Computed values

When dissociation of adsorbed cyclo[CH(O)CHCHCHCHCH] into cyclo[CCHCH(O)CHCHCH]* and H* on Ru(10-15) is calculated with rev-vdW-DF2, the transition-state C–H bond length for the bond being broken is 1.53 Å, the abs(ν<sub>imag</sub>) at the TS, rigid slab is 809 1/cm, the total net Bader charge of the adsorbed species in the TS geometry is -1.12 e and the zero-point energy correction to the forward activation energy is -0.20 eV.